DD-PBE0 on HSE06 geometries gives a defect pair of Y-site Ca and O-site N (Ca_Y–N_O) in cubic yttrium oxide (charge +1, spin 1/2, on the Y site with 6 O at a mean 2.28 Å, about C1 symmetry, nucleus: Y with 6 O at 2.18 to 2.52 Å, 3.36 Å from the atom with the most spin) (remark: the isotropic part lacks core polarization) an A_iso(⁸⁹Y) of -5.44 MHz and an axial component b of the ⁸⁹Y hyperfine tensor (where A∥ = a + 2b) of -0.87 MHz.